DFT results

formula, space group, case, functional, remark, result
Mg2CdZnS4, R3m, "P substituting for S (next to 3 Mg and 1 Zn), 1 in 16", r2SCAN meta-GGA, -, net spin magnetic moment per cell 1.001 μB; maximum local spin moment 0.314 μB
HfTi3O8, C222, "N substituting for O (site 1 of 3), 1 in 24", GGA-PBEsol, -, net spin magnetic moment per cell 1 μB
orthorhombic S3 Se1 Sn2, "Imm2, #44", "P substitutional on Se, site fraction 1/4", r2SCAN meta-GGA, doubtful, net spin magnetic moment per cell 0.213 μB; maximum local spin moment 0.080 μB
chalcopyrite BeSiAs₂, -, "Ge substitutional on As, site fraction 1/16", GGA-PBEsol, doubtful, net spin magnetic moment per cell 0.178 μB; maximum local spin moment 0.038 μB
Al5InP3As3, Cm, "Si substituting for As (site 2 of 2), 11.1% Si", HSE06 hybrid DFT, doubtful, net spin magnetic moment per cell 0.498 μB; maximum local spin moment 0.069 μB
full-Heusler Co₂FeSi, -, "neutral Fe antisite on the Co site, supercell of 32 atoms", GGA-PBEsol, -, net spin magnetic moment per cell 42.52 μB; maximum local spin moment 2.708 μB
tetragonal Bi1 Cl1 O4 Sc2, "P4/mmm, #123", "P substitutional on O, 25% P substitution", GGA-PBE, "doubtful: the moment doesn't fit the electron count, so bands are partly filled on this k-mesh", net spin magnetic moment per cell 0.502 μB; maximum local spin moment 0.138 μB
NaCl-type strontium sulfide, -, "neutral vacancy on the Sr sublattice, supercell of 32 atoms", GGA-PBE, "doubtful: the moment doesn't fit the electron count, so bands are partly filled on this k-mesh", net spin magnetic moment per cell 1.777 μB; maximum local spin moment 0.110 μB
MgCd2ZnTe4, Amm2, "Bi substituting for Te (next to 2 Cd, 1 Mg and 1 Zn), 1 in 16", GGA-PBEsol, doubtful, net spin magnetic moment per cell 0.250 μB; maximum local spin moment 0.045 μB
fluorite cadmium fluoride, "Fm3̄m, #225", "neutral vacancy on the Cd sublattice, supercell of 24 atoms", GGA-PBE, -, net spin magnetic moment per cell 2 μB; maximum local spin moment 0.150 μB
CsP4F13, I-4, "neutral F vacancy (site 3 of 4), 36-atom cell", DFT-LDA, doubtful, net spin magnetic moment per cell 0.333 μB; maximum local spin moment 0.082 μB
GeSi3, P2/m, "neutral Si vacancy (next to 4 Si), 32-atom cell", PBE0, doubtful, net spin magnetic moment per cell 0.500 μB; maximum local spin moment 0.195 μB